First-principles data

Crystal  Case  Method  Result
gaseous Co(SiCl3)(CO)3⁻  doublet, anion of: tricarbonyl(trichlorosilyl)cobalt  ωB97X-D3(BJ)  Co-Si distance 2.209 Å; Co-C distance (center to ligand) 1.781 Å; C-Co-C angle 120 degrees; C-Co-Si angle 93 degrees
gaseous Co(SiH3)(CO)4  name: tetracarbonyl(silyl)cobalt  ωB97X-D3(BJ)  Co-Si distance 2.300 Å; shortest Co-C distance (center to ligand) 1.791 Å; longest Co-C distance (center to ligand) 1.806 Å; smallest C-Co-C angle 98 degrees; largest C-Co-C angle 118 degrees; smallest C-Co-Si angle 82 degrees
gaseous Co(SiH3)(CO)⁻  doublet, anion of: carbonyl(silyl)cobalt  ωB97X-D3(BJ)  Co-Si distance 2.406 Å; Co-C distance 1.705 Å; C-Co-Si angle 179 degrees
gaseous Co(SiH3)(CO)2⁻  doublet, anion of: dicarbonyl(silyl)cobalt  ωB97X-D3(BJ)  Co-Si distance 2.350 Å; Co-C distance (center to ligand) 1.777 Å; C-Co-C angle 138 degrees; C-Co-Si angle 111 degrees